Computed values

Formula	Space group	System	Functional	Remark	Result
Ag5Al3	Cmmm, no. 65	-	r2SCAN	-	volume 16.3 Å³ per atom
Sr3Al2As3P	C2, no. 5	-1.2% uniaxial strain along [100]	BEEF-vdW	-	energy relative to the unstrained cell 0.893 meV/atom; uniaxial stress, positive in tension -0.852 GPa
Ti3MoCuNi	I4/mmm, no. 139	-	HSE06	doubtful: the cell and its end members may not have kept one structure	energy of mixing from Ti3MoCu2 and Ti3MoNi2 in the P4/mmm structure 6.468 meV/atom
BaCaAu4Si4	Cmmm, no. 65	-	r2SCAN	-	density of states within about 0.2 eV of the Fermi level 0.329 states/eV per atom
TaVAl	Imma, no. 74	-	BEEF-vdW	-	volume 15.6 Å³ per atom
Cd2HgSeTe2	Imm2, no. 44	-	SevenNet-0+D3(BJ) (machine-learned potential)	-	volume 32.9 Å³ per atom
Mg2Zn2SnSiO8	C2/m, no. 12	-	r2SCAN	without LO-TO splitting	highest zone-center phonon frequency 711 cm⁻¹
Cs2P2SO5	Imm2	+2% biaxial strain in the (001) plane, other dimensions held	r2SCAN	-	theoretical band gap 4.72 eV
In2Al5N4As3	Cm, no. 8	-	MACE-MPA-0 (machine-learned potential)	doubtful: it relaxed to a cell whose proportions differ from the given one's by over 8%	elastic Debye temperature 374.4 K
HfNb2	P-62m, no. 189	-	PBEsol+DMFT	-	largest lasting moment of a d shell in the paramagnet 0.175 μB; largest instantaneous moment of a d shell 1.762 μB; mass enhancement of the quasiparticles 1.100
SrAs3	C2/m, no. 12	on the lattice of BaAs3	r2SCAN	without LO-TO splitting	highest zone-center phonon frequency 237 cm⁻¹
BaAu2O2	I41/amd, no. 141	-	MACE-MPA-0 (machine-learned potential)	-	volume 19.3 Å³ per atom
Mg4RhNi	I422	-	optB86b-vdW	-	formation energy -0.27 eV per atom
SrNaN	I4mm	-	r2SCANh	-	theoretical smallest direct gap 1.701 eV
γ-TiAl	-	+2.4% shear strain between [001] and [110]	HSE06	-	lowest optical phonon at the zone centre (negative if imaginary) 269.6 cm⁻¹
Al3NPAs	P3m1	at 16 GPa	vdW-DF3-opt2	-	volume 15.5 Å³ per atom
SnC	P42/mnm, no. 136	-	PET-OMAD-S+D3(BJ) (machine-learned potential)	-	lowest optical phonon at the zone centre (negative if imaginary) 41.83 cm⁻¹
In2SnS	I-42d, no. 122	-	PET-OMat-S (machine-learned potential)	-	bulk modulus 35 GPa
Hf2VC	P63/mmc, no. 194	-	SCAN+rVV10	doubtful: it includes the strain energy of another functional's geometry	formation energy -0.34 eV per atom
SnGe2Pb2	Cm	-	r2SCAN	-	volume 32.2 Å³ per atom
V2Ru2Pt3Au	Fmmm	-	SevenNet-l3i5 (machine-learned potential)	doubtful: the cell and its end members may not have kept one structure	energy of mixing from VRuPt2 and VRuAu2 in the P4/mmm structure 0.808 meV/atom
BaGe2O3	Imma, no. 74	-	HSE06	-	formation energy -1.84 eV per atom
ScCuSSe	P3m1	on the lattice of LuCuSSe	PBEsol	-	theoretical band gap 0.78 eV
Ti4PdHg	P4/mmm	on the lattice of Zr4PdHg	WC	-	theoretical band gap 0.00 eV
Ca2Zn3S4Se	I-4m2, no. 119	-	r2SCAN	without LO-TO splitting	highest zone-center phonon frequency 354 cm⁻¹
In2B2P3As	R3m	-	LDA	-	volume 17.8 Å³ per atom
NaGaSe2	I4/mcm	-	PBEsol	-	formation energy -0.83 eV per atom
Ga3SbNAs3	Pmm2, no. 25	-	PBEsol	-	volume 21.2 Å³ per atom
NbMoAs2	Imm2, no. 44	-	PET-OMat-S (machine-learned potential)	-	shear modulus (Hill average) 84.62 GPa; Young's modulus (Hill average) 217.8 GPa; Poisson's ratio (Hill average) 0.287; longitudinal speed of sound in a polycrystal 5.870 km/s; transverse speed of sound in a polycrystal 3.209 km/s; elastic Debye temperature 413.4 K
LaYMn2Ru2P4	C222	-	HSE06	without LO-TO splitting	highest zone-center phonon frequency 466 cm⁻¹
ScInAlN3	P3m1, no. 156	+1% biaxial strain in the (0001) plane	QSGW	-	theoretical band gap 3.45 eV
Hg2AuCu	P4/mmm, no. 123	-	MS0	-	theoretical band gap 0.00 eV